Computed values

Q: What does harmonic transition-state theory on RPBE//rev-vdW-DF2 give for the reaction SiCl2CH3* → SiClCH3* + Cl* on Ru(0001)?
A: The 200 °C forward rate constant, log10(k/s⁻¹) is 11.1, the 300 °C forward rate constant, log10(k/s⁻¹) is 11.3, the 400 °C forward rate constant, log10(k/s⁻¹) is 11.5 and the log10 of the backward rate constant in site⁻¹ s⁻¹ at 300 °C and unit coverages is 5.0.

Task: estimate the r2SCAN+rVV10 result for the reaction Ru(tmm)(CO)3 → Ru(tmm)(CO)3* (between the inhibitors; Ru(tmm)(CO)3 = tricarbonyl(trimethylenemethane)ruthenium) at a full inhibitor layer of ethanol (bound by EtOH → C2H5O* + ½ H2; 5.9 per nm²) on bare Mo(110) (1.54 nm² cell) (remark: not checked against measurements; the inhibitors move aside, over an unknown barrier).
Answer: reaction energy before product desorption, relative to the separated reactants -2.96 eV

Q: What does HISS give for Rh_i in diamond cubic silicon (space group Fd-3m, #227) (spin magnetic moments of 2 and 1 μB in charge states +1 and 0, respectively) (remark: such values missed their lab check)?
A: The vertical transition energy for radiative electron capture, initial charge state +1 is 1.03 eV, the vertical photoionisation energy for electron release from charge state 0 is 1.15 eV, the vertical PL energy, valence band hole captured by the defect at q = 0 is 0.27 eV and the vertical photoionisation energy for hole release from charge state +1 is 0.39 eV.

Q: What does optB88-vdW//rev-vdW-DF2 give for CH3NCCH2(a) → CH3N(a) + CH2C(a), NiAl(110), Al/Ni termination (remark: not checked against measurements)?
A: The surface reaction energy ΔE, each adsorbate in its own cell is -0.04 eV.

Task: estimate the r2SCAN+rVV10//rev-vdW-DF2 result for the reaction CHNH2* → CNH2* + H* on Co/Si-terminated CoSi(100) (remark: the same calculation in rev-vdW-DF2 missed its lab check; the slab's lower magnetic state isn't used).
Answer: reaction barrier measured from the adsorbed reactant 0.98 eV

Task: estimate the r2SCAN meta-GGA result for a Zn atom (bonded to 4 O; 3.99 Å from the defect) at an O vacancy (charge 0; the missing O was bonded to 1 In, 1 Ga and 2 Zn; nearest metals Ga at 1.5 Å, Zn at 1.7 Å, In at 2.3 Å, Zn at 2.6 Å and Zn at 3.3 Å) in InGaZnO4 with an amorphous structure (remark: not checked against measurements; a learned potential made the glass; with the core hole its sign may differ).
Answer: initial-state contribution to the Zn 1s binding energy shift from the average over Zn atoms in the defect-free film 0.46 eV and Zn 1s binding energy shift without final-state effects, relative to the same atom in the absence of the defect 0.02 eV

Q: What does r2SCAN+rVV10 give for the etch step (*Ge)GeF3 + HF(g) + NH3(g) → *GeH + GeF4(g) + NH3(g) (HF breaking the last Ge-Ge back bond, with NH3 as the proton's relay; once the site has reacted with 2 HF) on mono-H-terminated Ge(110), one H per top-layer Ge (surface unit cell of 1.36 nm²)?
A: The ZPVE correction to the pre-reaction co-adsorption energy of both molecules is 0.15 eV and the zero-point energy correction to the reaction energy, from separated reactants to separated products is 0.00 eV.

Task: estimate the r2SCAN meta-GGA result for an N dangling bond (backed by three Ga) with added H near the interface of SiO2 on GaN(1-100) (0.9 Å from interface 2 on the GaN side) (remark: one site in one model; a lower structure may be missing; not checked against measurements).
Answer: ΔE(passivation) with H2 molecules as the source or sink of atoms, for εF at midgap in GaN (negative values exothermic) -2.36 eV

Task: estimate the transition-state theory on RPBE with r2SCAN+rVV10's prefactor result for one Cu atom adsorbed on (2×1)-O/W(110) with 1/2 ML O at 3-fold hollow sites (remark: the same calculation in r2SCAN+rVV10 missed its lab check on barriers).
Answer: hop frequency per pathway in the easiest direction at 25 °C 2e+07 s⁻¹, hop frequency per pathway in the easiest direction at 100 °C 2.1e+08 s⁻¹, hop frequency per pathway in the easiest direction at 250 °C 2.9e+09 s⁻¹ and hop frequency per pathway in the easiest direction at 400 °C 1.3e+10 s⁻¹

Task: estimate the transition-state theory on r2SCAN+rVV10 result for the reaction O-H* + Hf(OiPr)4 → O-Hf(OiPr)3* + iPrOH (Hf(OiPr)4 = tetraisopropoxohafnium) at a full inhibitor layer of (dimethylamino)trimethylsilane (bound by SiMe3(NMe2) + H* → SiC3H9* + C2H7N; 2.8 per nm²), less one molecule per cell, on amorphous SiO2 with 4.1 OH per nm² (1.45 nm² cell, gas at 10 Pa) (remark: not checked against measurements; crowded by its periodic images; from a constrained structure, not a true saddle; one patch of a glass that a learned potential made; the slab has a lower form; with estimated vibrations).
Answer: Ea(from adsorbed state, 250 °C) in the Arrhenius rate law 0.05 eV, log10(A / s⁻¹) for the reaction from the adsorbed state at 250 °C 10.8 and log10 of the surface reaction rate constant relative to the adsorbed state, k in s⁻¹, T = 250 °C 10.4

Q: What does RPBE//rev-vdW-DF2 give for CH3CH2CH2CH3* ⟶ CH3CH2CH2CH2* + H* at the Al-terminated (110) facet of γ-phase TiAl (remark: not checked against measurements)?
A: The surface reaction energy ΔE, each adsorbate in its own cell is 0.47 eV.

Task: estimate the r2SCAN meta-GGA result for Te_O in alpha-alumina (charge state 0).
Answer: Al Bader charge (mean of 2 atoms, 4.5 Å from defect centre) 2.50 e

Task: estimate the rev-vdW-DF2 result for CH3CH2CH adsorbed on the Al/Sc-terminated Al3Sc(111) surface.
Answer: Bader charge on the adsorbate (net) -1.36 e, adsorption-induced work function change at a coverage of one adsorbate per 1.16 nm² -0.39 eV and highest-frequency harmonic mode of the adsorbate 3007 cm^-1

Q: What does rev-vdW-DF2 with HSE06 band edges give for H_O in cubic dysprosium oxide (chemical potentials referenced to the elemental phases) (remark: the guest's 4f shell is frozen; not checked against measurements)?
A: The defect formation enthalpy with the Fermi energy at midgap is 4.04 eV and the thermodynamically stable charge state at EF = E_VBM + Eg/2 is 1 e.

Q: What does r2SCAN meta-GGA give for layered h-AlN (constrained flat) with 8.33% In on the cation sublattice and the dopants restricted to every other c-plane (no external stress, supercell composition Al44In4N48) (remark: not checked against measurements)?
A: The a-axis length is 3.327 Å and the c lattice parameter is 4.243 Å.

Task: estimate the PBEsol (partly with r2SCAN force constants) + T-matrix and Boltzmann transport result for Zr_Ga in wurtzite gallium nitride (charge state +1, free-carrier scattering neglected, defect concentration 1 × 10²⁰ cm⁻³, directionally averaged) (remark: the same calculation in r2SCAN missed its lab check on dopants that give free carriers; the defect's scattering is probably a little low; from a small supercell, whose images affect the defect strongly).
Answer: LTC at 300 K with the defect modelled solely by changes in interatomic force constants 156 W/m·K

Q: What does r2SCAN-D4//ωB97X-D3(BJ) give for dissociative electron capture by TiCl3(OAc) in the gas phase giving TiCl3 + OAc⁻ (remark: not checked against measurements)?
A: The thermochemical onset at 0 K is 1.18 eV.

Task: estimate the ωB97M-V//ωB97X-D3(BJ) result for the gas-phase ion-pair formation e⁻ + MoCl(OMe) → MoCl⁻ + OCH3⁺ (rearranged) + e⁻ (remark: not checked against measurements; a ground state's spin is unsure).
Answer: thermochemical onset at 0 K 9.56 eV

Q: What does ωB97M-V//ωB97X-D3(BJ) give for gaseous CCl2Br2 (name: dibromodichloromethane) (remark: not checked against measurements)?
A: The vertical electron affinity EA_v is 0.21 eV, the EA_adiab is 1.43 eV and the vertical detachment energy (VDE) of the anion is 2.93 eV.

Task: estimate the r2SCAN-D4/SMD//B3LYP-D4 result for Si–O bond cleavage in Si(OSiH3)2F-OSiH3 (a cluster model of SiO2) by NH2O⁻ in aqueous solution (associative attack at 1 molar etchant, with 3 more water molecules included explicitly) (remark: this method missed its lab check).
Answer: Gibbs free energy barrier at 25 °C (largest rise from the reactants or any preceding minimum) 51.2 kJ/mol and log10 of the Eyring rate constant per bond (s⁻¹) at 25 °C and 1 M etchant 3.8

Task: estimate the ωB97M-V//PBE0-D3(BJ) result for gaseous Fe(CO)4(NCMe) (NCMe: acetonitrile).
Answer: ground-state spin multiplicity (2S+1) 1

Q: What does r2SCAN+rVV10 on rescaled r2SCAN geometries give for N trapped at a vacancy of Ru in RuAl (space group Pm-3m) (N next to 2 Al and 3 Ru, including the vacancy's formation, N taken from NH3 with release of H2, removed Ru referred to the pure element) (remark: not checked against measurements)?
A: The solution energy without ZPE correction is 2.89 eV and the energy of dissolution (r2SCAN ZPVE included) is 2.48 eV.

Task: estimate the scalar-relativistic r2SCAN result for a single gas-phase pair of neutral B and Os atoms (different orbitals for different spins, lowest state found).
Answer: ⟨S²⟩ value at R = 1.1 Å 0.78, ⟨S²⟩ value at R = 1.2 Å 0.79, ⟨S²⟩ value at R = 1.3 Å 0.84, ⟨S²⟩ value at R = 1.4 Å 0.98 and ⟨S²⟩ value at R = 1.5 Å 3.79

Q: What does transition-state theory on r2SCAN+rVV10 give for the reaction Si-CH3 + HCl → Si-Cl + CH4 of one molecule with one Si-CH3 bond in amorphous SiC:H with a hydrogen content of 42 at.% (simulation cell Si40C44H60) (one representative site: d(Si–C) = 1.89 Å, attacked Si neighbors 4 C, leaving C neighbors 3 H + 1 Si, ∠Si–C–X = 111°, 111°, 112° from this bond) (remark: not checked against measurements; the glass is a bond-switching model; may be several orders of magnitude too high; no tunnelling or back reaction)?
A: The log₁₀ of the elementary-step rate constant in s⁻¹ once the molecule has reached the bond, at 25 °C is 0.9 and the log10 of the number of reactions per bond per second at 25 °C when equilibrated with the gas at 1 bar is -19.5.